When the band of the wag of CH2 bonded to two C (one mode per cell) at the reacting site after the step N-H* + Si(nPr)Cl3 → N-Si(nPr)Cl2* + HCl on β-Si3N4(0001) functionalized with NH2 at 6.0/nm² and NH at 6.0/nm² (slab model with a cell area of 1.5 nm²) is calculated with r2SCAN+rVV10 (remark: the product may have lower forms), the participation of the named motion in the band is 64 %.

When the band of the torsion of SiH bonded to Ge (mixed with the bend of H bonded to two Si; one mode per cell) at the reacting site after the step SiH3* → SiH* + H2(g) (at two bonded surface atoms (Ge-SiH3 and Ge-H)) on H-terminated Si(110) (apart from the reaction site) (slab model with a cell area of 1.3 nm²) is calculated with r2SCAN+rVV10 (remark: the product may have lower forms), the participation of the named motion in the band is 49 %.

When the band of the rock of CH3 bonded to Si (mixed with the bend of OH bonded to two Al; the higher in wavenumber of 2 such; 4 modes per cell) at the reacting site after the step O-H* + SiMe2(NMe2)2 → O-SiMe2(NMe2)* + HNMe2 on (0001)-oriented α-Al2O3 with a hydroxylated surface (15.3 bridging OH sites/nm²) (slab model with a cell area of 1.4 nm²) is calculated with r2SCAN+rVV10 (remark: the product may have lower forms), the participation of the named motion in the band is 63 %.

We ran r2SCAN+rVV10 on the band of the torsion of CH3 bonded to C (mixed with the skeletal bend at Hf bonded to three N and O; 2 modes per cell) at the reacting site after the step O-H* + Hf(NEtMe)4 → O-Hf(NEtMe)3* + HNEtMe on amorphous SiO2 with 4.1 OH per nm² (1.5 nm² cell) (remark: one small patch, and a learned potential made the glass; the product may have lower forms; less sure, as it couples to atoms that were held) and found that its participation of the named motion in the band is 29 %.

We ran r2SCAN+rVV10 on the band of the skeletal bend at Hf bonded to seven O (mixed with the Mo-C stretch of C bonded to Mo and O; one mode per cell) at the reacting site after the step Mo(CO)6 → Mo(CO)5* + CO on HfO2(-111) (monoclinic, hydroxylated, terminal OH 2.3/nm², bridging OH 2.3/nm²) (slab model with a cell area of 1.3 nm²) (remark: the product may have lower forms) and found that its participation of the named motion in the band is 26 %.

When the band of the antisymmetric deformation of CH3 bonded to C (mixed with the scissor of CH2 bonded to C and N; 6 modes per cell) at the reacting site after the step O-H* + Hf(NEtMe)4 → O-Hf(NEtMe)3* + HNEtMe on Ge(100)-(2×1), with one OH and one H on each dimer, and every OH on the same side of the row (1.3 nm² cell) is calculated with r2SCAN+rVV10 (remark: the product may have lower forms), the participation of the named motion in the band is 72 %.